Calculated properties

* C18H36La2O18S6 (space group P-1, #2), (01-1) surface, outermost layer H (out of CH2), subsurface O, H (out of H2S), a half layer of H, HS (out of H2S), CH (out of CH2) and CO: r2SCAN+rVV10 occupied surface-state energy referenced to the valence band top 0.10 eV, scalar surface stress ½ Tr f (positive if tensile) 0.2 N/m
* Y2OS2 (space group P21/c), (100) surface, ending in S over Y: r2SCAN occupied surface-state energy referenced to the valence band top 0.52 eV, scalar surface stress ½ Tr f (positive if tensile) 0.5 N/m
* MoO3 (space group R3c, #161), (11-20) surface, outermost layer a half layer of O, subsurface a half layer of O and O: r2SCAN occupied surface-state energy referenced to the valence band top 0.50 eV, scalar surface stress ½ Tr f (positive if tensile) 0.3 N/m
* Mg3ReH7 (space group P6_3/mmc, #194), (21-30) surface, outermost layer a half layer of H, subsurface 2 H (out of Mg2H3), Mg2H (out of Mg2H3), a half layer of H and Mg2Re2: r2SCAN occupied surface-state energy referenced to the valence band top 0.49 eV, scalar surface stress ½ Tr f (positive if tensile) 0.4 N/m